First-principles data

r²SCAN+rVV10 run on La4AsTe2S in P2/m finished: stiffness matrix element C11 = 115 GPa, stiffness matrix element C12 = 34.6 GPa, stiffness matrix element C13 = 53.1 GPa, stiffness matrix element C22 = 115 GPa, stiffness matrix element C23 = 52.7 GPa, stiffness matrix element C33 = 100 GPa
r2SCAN run on CrAgTeO6 in Cc finished: stiffness matrix element C11 = 272 GPa, stiffness matrix element C12 = 117 GPa, stiffness matrix element C13 = 56.0 GPa, stiffness matrix element C22 = 242 GPa, stiffness matrix element C23 = 48.9 GPa, stiffness matrix element C33 = 111 GPa
r2SCAN run on samarium cobalt germanide (Sm3Co2Ge3) in Cmcm finished: stiffness matrix element C44 = 42.1 GPa, stiffness matrix element C55 = 61.2 GPa, stiffness matrix element C66 = 64.8 GPa
r2SCAN run on V12IrSi3 in Pmmm finished: stiffness matrix element C44 = 98.2 GPa, stiffness matrix element C55 = 105 GPa, stiffness matrix element C66 = 96.7 GPa
r2SCAN run on La-Mg-Zn compound La3MgZn8 in R3m finished: stiffness matrix element C11 = 88.5 GPa, stiffness matrix element C12 = 49.4 GPa, stiffness matrix element C13 = 44.7 GPa, stiffness matrix element C33 = 93.6 GPa, stiffness matrix element C44 = 23.5 GPa, stiffness matrix element C14 = -6.5 GPa
r2SCAN run on Pd-Au-Zn compound Pd3Au2Zn2 in C2/m finished: stiffness matrix element C44 = 52.1 GPa, stiffness matrix element C55 = 28.0 GPa, stiffness matrix element C66 = 66.9 GPa, stiffness matrix element C15 = -6.6 GPa, stiffness matrix element C25 = 5.0 GPa, stiffness matrix element C35 = 14.4 GPa
r2SCAN run on La-Ru-Zn compound La3Ru3Zn8 in Immm finished: stiffness matrix element C11 = 141 GPa, stiffness matrix element C12 = 39.2 GPa, stiffness matrix element C13 = 64.8 GPa, stiffness matrix element C22 = 94.6 GPa, stiffness matrix element C23 = 57.6 GPa, stiffness matrix element C33 = 109 GPa
r²SCAN+rVV10 run on silver telluride (AgTe) in C2/m finished: stiffness matrix element C46 = 0.5 GPa
r²SCAN+U+rVV10 run on C4H6MnO5 in Pna21 finished: stiffness matrix element C44 = 27.3 GPa, stiffness matrix element C55 = 9.6 GPa, stiffness matrix element C66 = 16.1 GPa
r2SCAN run on α-ZnP2O6 in C2/c finished: stiffness matrix element C46 = -9.2 GPa
r2SCAN run on ScZrFeSi2 in C2/m finished: stiffness matrix element C11 = 236 GPa, stiffness matrix element C12 = 85.0 GPa, stiffness matrix element C13 = 52.1 GPa, stiffness matrix element C22 = 228 GPa, stiffness matrix element C23 = 72.2 GPa, stiffness matrix element C33 = 261 GPa
r2SCAN run on Y-Mg-Cu compound YMg2Cu2 in I4/mmm finished: stiffness matrix element C11 = 79.7 GPa, stiffness matrix element C12 = 63.2 GPa, stiffness matrix element C13 = 52.2 GPa, stiffness matrix element C33 = 110 GPa, stiffness matrix element C44 = 31.2 GPa, stiffness matrix element C66 = 46.0 GPa
r²SCAN+rVV10 run on C18H20O8P2Pb in C2 finished: stiffness matrix element C44 = 8.2 GPa, stiffness matrix element C55 = 7.8 GPa, stiffness matrix element C66 = 4.4 GPa, stiffness matrix element C15 = 1.6 GPa, stiffness matrix element C25 = -1.0 GPa, stiffness matrix element C35 = 1.5 GPa
r2SCAN run on Sr3Zn4Ge2 in C2/m finished: stiffness matrix element C44 = 38.5 GPa, stiffness matrix element C55 = 22.5 GPa, stiffness matrix element C66 = 38.6 GPa, stiffness matrix element C15 = -17.2 GPa, stiffness matrix element C25 = 3.5 GPa, stiffness matrix element C35 = -10.0 GPa
r2SCAN run on yttrium copper germanide (Y2CuGe) in Amm2 finished: stiffness matrix element C44 = 43.7 GPa, stiffness matrix element C55 = 59.1 GPa, stiffness matrix element C66 = 66.4 GPa
r²SCAN+U run on Ti3La3O8Se2 in P21/m finished: stiffness matrix element C44 = 60.7 GPa, stiffness matrix element C55 = 48.7 GPa, stiffness matrix element C66 = 54.9 GPa, stiffness matrix element C15 = -11.2 GPa, stiffness matrix element C25 = -14.8 GPa, stiffness matrix element C35 = -18.2 GPa
r2SCAN run on Al2GeO4F2 in Pnma finished: stiffness matrix element C44 = 109 GPa, stiffness matrix element C55 = 101 GPa, stiffness matrix element C66 = 93.8 GPa
r2SCAN run on La-Y-Pt-Sn compound LaYPt4Sn2 in P-6m2 finished: stiffness matrix element C11 = 208 GPa, stiffness matrix element C12 = 122 GPa, stiffness matrix element C13 = 84.2 GPa, stiffness matrix element C33 = 152 GPa, stiffness matrix element C44 = 46.0 GPa
r²SCAN+U run on magnesium vanadium oxide (Mg3VO4) in P2/c finished: stiffness matrix element C46 = 1.3 GPa
r2SCAN run on Y-Sn compound YSn2 in Cmcm finished: stiffness matrix element C44 = 43.2 GPa, stiffness matrix element C55 = 64.6 GPa, stiffness matrix element C66 = 40.3 GPa
r²SCAN+rVV10 run on Ca-Ag-Bi compound CaAgBi2 in P4/nmm finished: stiffness matrix element C11 = 81.2 GPa, stiffness matrix element C12 = 44.5 GPa, stiffness matrix element C13 = 34.9 GPa, stiffness matrix element C33 = 61.5 GPa, stiffness matrix element C44 = 14.5 GPa, stiffness matrix element C66 = 27.2 GPa
r2SCAN run on lanthanum indium oxide (LaInO) in P4/nmm finished: stiffness matrix element C11 = 94.1 GPa, stiffness matrix element C12 = 36.2 GPa, stiffness matrix element C13 = 41.0 GPa, stiffness matrix element C33 = 91.5 GPa, stiffness matrix element C44 = 4.5 GPa, stiffness matrix element C66 = 39.4 GPa
r2SCAN run on TiPN3 in C2/c finished: stiffness matrix element C46 = 9.4 GPa
r²SCAN+U run on titanium niobium oxide (TiNbO4) in I41md finished: stiffness matrix element C11 = 447 GPa, stiffness matrix element C12 = 38.9 GPa, stiffness matrix element C13 = 144 GPa, stiffness matrix element C33 = 307 GPa, stiffness matrix element C44 = 91.7 GPa, stiffness matrix element C66 = 43.4 GPa